Lu3V8PO24 (P1) by HSE06 -> magnetic moment 0.00 μ_B/atom
Li2CuPO4 (Pmn21) by HSE06 -> magnetic moment 0.00 μ_B/atom
NaBa2OsO6 (Fm-3m) by r2SCAN -> magnetic moment 0.10 μ_B/atom; vs experiment: saturation moment per atom = 0.02 μB (double perovskite)
Be2SiC2 (P42/nmc) by r2SCAN -> magnetic moment 0.00 μ_B/atom
Cs2AuI5 (I4mm) by r²SCAN+rVV10 -> magnetic moment 0.00 μ_B/atom
Mg3ZnN2F2 (Imm2) by r²SCAN+rVV10 -> magnetic moment 0.00 μ_B/atom
NaAlSe2 (Cc) by r2SCAN -> magnetic moment 0.00 μ_B/atom
ZnIn2SnAs4 (I-42m) by HSE06 -> magnetic moment 0.00 μ_B/atom
GePH4Cl3 (R3m) by r²SCAN+rVV10 -> magnetic moment 0.00 μ_B/atom
Ba4Ge3Bi (Amm2) by r²SCAN+rVV10 (remark: the magnetic order is undecided) -> magnetic moment 0.07 μ_B/atom
Ba2MgTeO6 (P-3m1) by r2SCAN -> magnetic moment 0.00 μ_B/atom
Ti10C9N (P4/m) by r2SCAN -> magnetic moment 0.00 μ_B/atom